Calculated properties

crystal  case  functional  remark  O K-edge absorption onset at a cross section of 0.25 Mb [eV]  centroid energy of the O K-edge absorption spectrum between 528 and 548 eV [eV]  position of the 1st of 3 absorption peaks at the O K edge [eV]  energy of the 2nd of 3 maxima in the oxygen K-edge X-ray absorption spectrum [eV]  E_peak (O K-edge absorption, peak 3 of 3) [eV]
low-density a-InGaZnO4 (ρ = 4.75 g/cm³)  O atom (neighbours Ga at 1.90 Å (which has 5 O), Zn at 1.92 Å (4 O), In at 2.12 Å (5 O)), defect-free quenched configuration #5, spectral broadening 1 eV, measured ZnO peak used as the energy calibration standard  LAK with a full core hole on r²SCAN geometries  such values missed their lab check; a learned potential made the glass  531.66  538.47  533.7  536.7  543.5